First-principles data

Formula, System, Functional, Remark, Result
amorphous InGaZnO4 with a low mass density of 5.24 g cm⁻³, "24 Zn atoms, defect-free, quenched sample 5", HSE06 on r2SCAN geometries, such values missed their lab check; a learned potential made the glass, absolute zinc-67 quadrupolar coupling C_Q averaged over all zinc atoms 23.5 MHz; magnitude of the ⁶⁷Zn quadrupole coupling constant C_Q averaged over the 18 atoms with 4 O nearest neighbors 21.5 MHz; magnitude of the ⁶⁷Zn quadrupole coupling constant C_Q averaged over the 4 atoms with 5 O nearest neighbors 17.1 MHz
amorphous In-Ga-Zn oxide (In:Ga:Zn = 5:1:3), "24 Zn atoms, defect-free, quenched sample 3", r2SCAN with semicore states, such values missed their lab check; a learned potential made the glass, absolute zinc-67 quadrupolar coupling C_Q averaged over all zinc atoms 20.2 MHz; magnitude of the ⁶⁷Zn quadrupole coupling constant C_Q averaged over the 20 atoms with 4 O nearest neighbors 21.0 MHz; magnitude of the ⁶⁷Zn quadrupole coupling constant C_Q averaged over the 4 atoms with 5 O nearest neighbors 16.2 MHz
"amorphous mixed oxide of indium, gallium and zinc in the atomic proportions 1:3:2", "24 Zn atoms, defect-free, quenched sample 7", r2SCAN with semicore states, such values missed their lab check; a learned potential made the glass, absolute zinc-67 quadrupolar coupling C_Q averaged over all zinc atoms 24.4 MHz; magnitude of the ⁶⁷Zn quadrupole coupling constant C_Q averaged over the 21 atoms with 4 O nearest neighbors 25.4 MHz; magnitude of the ⁶⁷Zn quadrupole coupling constant C_Q averaged over the 3 atoms with 5 O nearest neighbors 17.4 MHz
"amorphous mixed oxide of indium, gallium and zinc in the atomic proportions 1:1:4", "48 Zn atoms, defect-free, quenched sample 4", r2SCAN with semicore states, such values missed their lab check; a learned potential made the glass, absolute zinc-67 quadrupolar coupling C_Q averaged over all zinc atoms 22.3 MHz; magnitude of the ⁶⁷Zn quadrupole coupling constant C_Q averaged over the 42 atoms with 4 O nearest neighbors 22.1 MHz; magnitude of the ⁶⁷Zn quadrupole coupling constant C_Q averaged over the 6 atoms with 5 O nearest neighbors 23.7 MHz
"amorphous mixed oxide of indium, gallium and zinc in the atomic proportions 3:1:2", defect-free, LAK on r2SCAN geometries, such values missed their lab check; a learned potential made the glass, mean size of the quadrupole coupling C_Q of ⁶⁷Zn (highest of 7 quenched samples) 24.4 MHz; scatter (1σ) of the mean size of the quadrupole coupling C_Q of ⁶⁷Zn (over 7 quenched samples) 2.0 MHz; mean size of the quadrupole coupling C_Q of ⁷¹Ga (mean over 7 quenched samples) 15.5 MHz; mean size of the quadrupole coupling C_Q of ⁷¹Ga (lowest of 7 quenched samples) 12.5 MHz; mean size of the quadrupole coupling C_Q of ⁷¹Ga (highest of 7 quenched samples) 17.8 MHz; scatter (1σ) of the mean size of the quadrupole coupling C_Q of ⁷¹Ga (over 7 quenched samples) 1.9 MHz
amorphous In-Zn mixed oxide with a molar In-to-Zn ratio of 1:5, "60 Zn atoms, defect-free, quenched sample 1", LAK on r2SCAN geometries, such values missed their lab check; a learned potential made the glass, absolute zinc-67 quadrupolar coupling C_Q averaged over all zinc atoms 20.6 MHz; magnitude of the ⁶⁷Zn quadrupole coupling constant C_Q averaged over the 53 atoms with 4 O nearest neighbors 21.0 MHz; magnitude of the ⁶⁷Zn quadrupole coupling constant C_Q averaged over the 7 atoms with 5 O nearest neighbors 17.8 MHz